Calculated properties

Q: What does MACE-MPA-0 (machine-learned potential) give for Rb2AgAuTe2 [No. 187]?
A: The mean atomic volume is 36 A^3/atom.

Task: estimate the EAM (force field) result for AuAgCu [I4mm].
Answer: mean atomic volume 15 A^3/atom